With r2SCAN with semicore states, we obtain for a Zn atom (bonded to 4 O at 1.93 to 2.09 Å) in a-InGaZnO4 (defect-free, quenched sample 7) (remark: such values missed their lab check; a learned potential made the glass) a quadrupole coupling C_Q of ⁶⁷Zn of 17.8 MHz.